DFT results

When an F atom (bonded to Si of the surface; one of 2 alike) of reacted ClF3 (split into ClF (with no bond to the surface) and 2 × F (on Si)) on H-terminated Si(111) (one H per top-layer Si atom) (adsorbed at an areal density of 0.87/nm²) is calculated with r²SCAN ΔSCF on r²SCAN+rVV10 geometries (remark: not checked against measurements; other products may be lower), the F 1s core-electron binding-energy shift relative to molecular ClF$_3$ in the gas phase, F bound to Cl, mean over 3 atoms is -3.04 eV, the initial-state contribution to the F 1s XPS shift relative to F bonded to Cl in the isolated ClF$_3$ molecule, averaged over 3 such atoms is -1.57 eV and the screening-induced part of the F 1s core-level shift relative to the average of 3 F atoms bonded to Cl in free ClF$_3$ molecules is -1.47 eV.
When a C atom (in C2H6Al; bonded to 3 H and Al, and to W of the surface) of the adsorbed product of the step AlHMe2 → AlMe2* + H* on clean (110) surface of tungsten (adsorbed at an areal density of 0.88/nm²) is calculated with r²SCAN ΔSCF on r²SCAN+rVV10 geometries (remark: its lab check passed, but had no case like this; the product may have lower forms), the C 1s core-level binding energy (CLBE, Fermi-level reference, aligned to one measured peak) is 283.37 eV.
We ran PBE0-D3(BJ)//ωB97X-D3(BJ) on the gas-phase reaction MoH2Cp2 + Si(OCH3)(OSiH3)3 → MoH(CH3O)Cp2 + SiH(OSiH3)3 (second reactant: a molecular model of a methoxy group; surface modeled: silica) (remark: not checked against measurements) and found that its ΔH‡(298 K) relative to separated reactants on the singlet surface is 171.2 kJ mol⁻¹.
We ran DFT (r2SCAN) on the (101) CuAl$_2$ surface in I4/mcm, no. 140 (C16-type, slab thickness 18.7 Å, 1×1 surface cell, atoms relaxed, interplanar spacing at the cut 1.20 Å, Al termination on both faces, Cu site at depth 2.15 Å from the outermost atom) and found that its outward displacement from the ideal bulk position is -0.07 angstrom, its displacement parallel to the surface from the ideal bulk site is 0.03 angstrom, its q$_{Bader}$ is -2.20 e and its nearest-neighbour Cu-Cu distance is 2.409 angstrom.
When a shorted capacitor of polar (Pca21) HfO2 (001) between Hf-ended HfN(111) electrodes (8 cation planes thick, rock-salt HfN strained to fit the film, abrupt single-domain model, polarization counted from cubic fluorite) is calculated with r²SCAN+rVV10 (remark: the same calculation in HSE06 missed its lab check; the electrode is strained by up to 5.8%), the electron injection barrier at the electrode from which the polarization points away is 1.12 eV, the electron SBH at the interface on the head side of the polarization vector is 1.84 eV, the Φ$_p$ (P pointing away from the interface) is 3.88 eV and the p-type Schottky barrier with polarisation pointing towards the interface is 3.16 eV.
When an In atom (bonded to 5 O; 3.99 Å from the defect) at interstitial H (charge -1; as H on metal; nearest metals Zn at 1.7 Å, Zn at 1.7 Å, Zn at 2.6 Å, In at 2.6 Å and In at 3.3 Å) in amorphous InZnO_x (In/Zn = 1/5) is calculated with DFT (r2SCAN) (remark: not checked against measurements; a learned potential made the glass; usually not the lowest form at this charge; without the cell's charged background, about 0.2 eV higher per unit of positive charge; with the core hole its sign may differ), the ΔE$_B$(In 1s, initial state) with respect to the pristine-film In average is 0.21 eV and the In 1s binding energy shift without final-state effects, relative to the same atom in the absence of the defect is -0.18 eV.
When an O atom (bonded to 2 Ga and 2 Zn at 1.86 to 2.07 Å) in amorphous GaZnO_x (Ga/Zn = 2/1) (pristine structure from quench run 3) is calculated with r²SCAN with semicore states (remark: such values missed their lab check; a learned potential made the glass), the C_Q(¹⁷O) is -2.53 MHz.
When a perovskite SrHfO$_3$ supercell of 8 formula units with 1 Hf replaced by In and 1 H added interstitially (most stable configuration found, fully relaxed cell, P1 symmetry) is calculated with r²SCAN+rVV10 (remark: not checked against measurements), the average Sr bond length is 2.674 angstrom, the shortest bond distance involving strontium is 2.446 angstrom, the effective number of neighbours coordinating strontium is 7.9, the max. Sr displacement from ideal site is 0.29 angstrom, the average Hf bond length is 2.080 angstrom and the shortest bond distance involving hafnium is 1.957 angstrom.
When Sr at the Hf position complexed with C at the O position in ordered Hf$_{0.5}$Zr$_{0.5}$O$_2$ in Pc, no. 7 (chemically ordered alloy, most stable configuration at every charge state) is calculated with hybrid DFT (HSE06) (remark: the supercell may bias an open shell's anisotropy; a charge isn't stable at this strain; not checked against measurements), the formation enthalpy change of the defect in charge state -1 with +2% equibiaxial strain in the (001) plane, Fermi energy at the valence-band edge is -438 meV.
When a surface Mo atom (bonded to O and 10 Mo, and to F of the adsorbate; 1.2 Å below the adsorbate-free surface's top heavy atom; one of 3 alike) beside reacted ClF3 (split into Cl (on Mo) and 3 × F (on Mo)) on Mo(110)-(2×1) with 0.5 ML of O in threefold hollow sites (adsorbed at an areal density of 0.89/nm²) is calculated with RPBE ΔSCF on r²SCAN+rVV10 geometries (remark: its lab check passed, but had no case like this; other products may be lower), the Mo 3d5/2 core-level binding energy (CLBE, Fermi-level reference, aligned to one measured peak) is 228.15 eV and the Mo 3d5/2 CLS relative to the substrate component is 0.26 eV.
We ran DD-PBE0 on r²SCAN geometries on an additional Y atom in phosphosilicate glass (PSG) containing one P atom for every eight Si atoms (defect charge +1, ensemble average over cells) (remark: not checked against measurements; the glass is a bond-switching model; a lower path may be missing) and found that its energy barrier to migrate 10 Å from the most stable site is 5.20 eV.
When the step HI* → H* + I* on the Si-terminated NbSi$_2$(10-12) surface with an I precoverage of 5.2 nm⁻² (surface cell area 1.53 nm²) is calculated with rev-vdW-DF2 (remark: this method missed its lab check on clean surfaces' barriers; the surface itself rearranges; the saddle is mainly another motion than the bond's breaking), the energy barrier for the surface reaction from the adsorbed initial state is 0.17 eV, the reverse E$_a$ relative to isolated adsorbed products is 1.28 eV and the difference in gas-referenced transition-state energy between the covered and clean surfaces (covered − clean) is -0.11 eV.
We ran r²SCAN+rVV10 on B4 CaO with 2 Be_Ca per 16 f.u. (SG P-1, 1 SQS cell, unstressed) (remark: not checked against measurements; the wurtzite cell's phonons weren't tested) and found that its smallest unit-cell parameter is 3.708 angstrom, its intermediate unit-cell length is 3.934 angstrom, its largest unit cell length is 4.746 angstrom, its formula-unit volume is 31.04 Å^3 and its maximum deviation of the atoms from their ideal crystallographic positions is 1.45 angstrom.
We ran RPBE//rev-vdW-DF2 on the reaction HCOOH* → HCOO* + H* on Rh(111) precovered with 9.9 F per nm² (1.01 nm² cell) (remark: the barrier may be too high, as the path starts above the reactants' lowest state; the clean surface's value is doubtful) and found that its difference in gas-referenced transition-state energy between the covered and clean surfaces (covered − clean) is 0.97 eV.
We ran DD-PBE0 on HSE06 geometries on Al on Zr's site next to Ga on Zr's site in monoclinic ZrO2 in P21/c (charge -1, spin 1/2, about C1 symmetry, nucleus: Al with 6 O at 1.88 to 2.04 Å, part of the defect, 1.94 Å from the atom with the most spin) (remark: this charge is never the stable one) and found that its ²⁷Al nuclear quadrupole coupling constant (NQCC) is 3.84 MHz and its site spin magnetisation (Voronoi-cell integration) is -0.008 electrons.
We ran r²SCAN+rVV10 on P21/c Hf$_{0.25}$Zr$_{0.75}$O$_2$ with 6.25% of the cations replaced by Ga, charge-balanced by O vacancies at 1.56% site concentration (fully relaxed Zr$_{23}$Hf$_7$Ga$_2$O$_{63}$ supercell, one special quasi-random structure) and found that its orientationally averaged static dielectric constant, clamped cell is 18.9, its ε$_{min}$^S (static, smallest principal value) is 15.9, its intermediate principal value of the clamped static dielectric tensor is 19.7 and its largest principal static dielectric constant at fixed strain is 21.2.